rev-vdW-DF2 run on hydroxylated α-cristobalite SiO2(101) (single silanols, 4.9 OH/nm²), band of the antisymmetric Ir-C stretch of CH bonded to two C and Ir (mixed with the skeletal bend at CH bonded to two C and Ir; rock of CH2 bonded to two C; the higher in wavenumber of 2 such; 2 modes per cell) at the reacting site after the step O-H* + Ir(EtCp)(cod) → O-Ir(cod)* + EtCpH (cod = 1,5-cyclooctadiene), 1.6 nm² cell (remark: the product may have lower forms) finished: avg. bond length (stretching bonds) = 2.080 Å